* EuGa4 in I4/mmm, (100) surface, 6.5 Å film: HSE maximum atom-resolved spin moment 7.016 μ_B
* lanthanum yttrium sulfide (LaYS3) in #11, (010) facet, film thickness 11.9 Å: HISS (remark: doubtful: it includes the strain energy of another functional's geometry) surface formation energy 0.91 J m⁻²
* ordered Mg0.4Cd0.6Se0.6Te0.4 in #160, (11-20) facet, film thickness 6.6 Å: HISS theoretical minimum direct band gap 2.847 eV
* V-Pd compound VPd8 in #139, Au at the Pd position (Au_Pd) (next to 10 Pd and 2 V), 1 in every 24 substituted: HSE density of states N(E) averaged over approximately EF ± 0.4 eV 0.616 states/eV per atom
* C3Si2W in #44, (010) facet, film thickness 9.6 Å: SevenNet-0 (machine-learned potential) surface formation energy 1.64 J m⁻²
* Mg-Au compound Mg5Au3 in #193, Cd at the Mg position (Cd_Mg) (8-fold site), 1 in every 20 substituted: LDA (remark: doubtful) density of states N(E) averaged over approximately EF ± 0.4 eV 0.322 states/eV per atom
* Mn-Pt-Zn compound MnPt2Zn8 in #71, (001) facet, film thickness 10.5 Å: SOGGA (remark: not the ground state; doubtful) degree of spin polarisation around EF -28.10 %
* Ag-Al compound Ag8Al in #139: MACE-MPA-0 (machine-learned potential) volume 17.7 A^3/atom